Calculated properties

| compound | space group | case | theory | result |
|---|---|---|---|---|
| Co2PtO6 | P-31m | double counting: following, kelvin: 600 | PBEsol+DMFT at 600 K, paramagnetic | paramagnetic bandgap Eg calculated with DMFT 0.0 eV; DMFT mass enhancement 1/Z 1.8; Sommerfeld parameter γ per f.u. in dynamical mean-field theory (DMFT) 33.3 mJ/(mol K²); max. long-lived local moment mz (DMFT, PM phase) 0.6 μ_B; maximum instantaneous local moment along a single axis (DMFT) 1.51 μ_B |
| LiSrAs | P4/nmm | - | r²SCAN | formation energy -1.2 eV per atom |
| TlFe3Te3 | P63/m | - | r²SCAN | formation energy -0.1 eV per atom |
| orthorhombic Fe5B2 | Cmmm | - | r²SCAN | largest atomic magnetic moment 2.84 μ_B; Js 2.09 T; Fermi-level spin polarization magnitude 9 %; energetic preference for ferromagnetism over the lowest-lying alternative ordering 32 meV per magnetic atom |
| cubic BaFe3Ti4O12 | Im-3 | - | r2SCAN+U | largest atomic magnetic moment 3.45 μ_B; Js 0.00 T; energetic preference for ferromagnetism over the lowest-lying alternative ordering -2 meV per magnetic atom |
| tetragonal LiNi2Ga4 | P4/mmm | - | r²SCAN | density ρ 7.09 g/cc; E_hull (compound itself excluded from the hull) 34 meV per atom; cohesive energy per atom 3.55 eV per atom; electronic density of states at the Fermi level N(EF) 0.32 per eV per atom |
| orthorhombic PdBeGa2 | Cmcm | - | r²SCAN | magnetic moment per atom 0.0 μ_B/atom |
| Mg3Ge2O5(OH)4 | P31m | - | r2SCAN+rVV10 | formation energy -2.1 eV per atom |